Computed values

NbVCN (I41md) / DFT (PBEsol) / c33 554.1 GPa / c44 140.5 GPa / isotropic Poisson ratio (VRH) 0.258 / polycrystalline P-wave velocity 8.732 km s⁻¹ / polycrystalline transverse sound velocity 4.985 km s⁻¹ / Debye temperature from elastic wave velocities 770.5 K